r2SCAN meta-GGA predicts that the (110) surface of OsGaAl [Fdd2] has a surface energy of 2.13 J/m2. r2SCAN meta-GGA predicts that Sc4B3Bi [P-6m2] has a magnetic moment of 0.00 μB/atom. r2SCAN meta-GGA gives Sr3Au2O4 [P2_1/c, monoclinic] a volume of 18.6 Å³/atom. r2SCAN meta-GGA predicts that ThFeAsN [P4/nmm, tetragonal] has a magnetic moment of 0.00 μB/atom. HSE06+D3 gives FeSnSe3 [P-1, triclinic] a computed least direct gap of 1.00 eV and a density of 6.13 g/cm³. DFT (PBEsol) gives Ti4Mo2Mn7 [R-3m, rhombohedral] a shear modulus of 73 GPa and a Young's modulus of 199 GPa. r2SCAN+rVV10 gives Ga2Sn2O3 [P2/m, monoclinic] a formation energy of -1.46 eV/atom. r2SCAN+rVV10 gives Fe2SeS2 [C2/c, monoclinic] a density of 4.51 g/cm³, an energy above competing phases of 85 meV/atom, a cohesive energy of 4.16 eV/atom and a states at Fermi level of 0.31 per eV per atom. r2SCANh predicts that Gd2Nb2O7 [Fd-3m] (remark: the magnetic order is undecided) has a largest atomic moment of 6.86 μB, a magnetisation of 0.00 T and a lead of parallel spins over the best other order of -20 meV per magnetic atom. r2SCAN meta-GGA gives Sc7Pd3H8 [P63mc] (remark: the crystal is unstable) an energy to give off H2 of 0.91 eV per molecule. r2SCAN+U+rVV10 predicts that MnInO(AsO4) [Pnma, orthorhombic] has a magnetic moment of 0.00 μB/atom. r2SCAN meta-GGA gives SrY3Cu4O8 [R-3m] a shear modulus of 28 GPa and a Young's modulus of 78 GPa.